At the HSE06 hybrid DFT level, a neutral Au vacancy in Pt5Au4 (space group I4/mmm) (27-atom cell) shows a density of states within about 0.4 eV of the Fermi energy of 0.636 states/eV per atom.
At the HSE06 hybrid DFT level, the (001) surface of V8Mo4Cr (space group C2/m) (9.1 Å film) shows a work function of 3.8 eV.